Calculations on the etch step (*O)3SiF + HF(g) + iPrOH(g) → (*O)2SiF2 + *OH + CH3(CH(CH3)(OH))(g) (HF breaking the Si-O back bond, with iPrOH as the proton's relay) on hydroxylated (101) face of α-cristobalite (SiO₂) bearing 4.9 Q³ silanols per nm² (1.63 nm² surface cell) with HSE06-D3(BJ)//r2SCAN+rVV10 (remark: not checked against measurements; a better way to the gas may need less) yield a desorption energy of the gas-phase product of 0.73 eV.